First-principles data

amorphous InGaZnO₄ cooled from the melt at 270 K/ps, Ga atom (bonded to 4 O; 3.38 Å from the defect) at interstitial H (charge -1; as H on metal; nearest metals Zn at 1.7 Å, In at 2.0 Å, Zn at 2.1 Å, Ga at 2.7 Å and Ga at 3.4 Å) by DFT (r2SCAN) (remark: such values missed their lab check; a learned potential made the glass; usually not the lowest form at this charge) → quadrupole interaction constant C_Q of the ⁷¹Ga nucleus 11.7 MHz, electric field gradient asymmetry parameter 0.75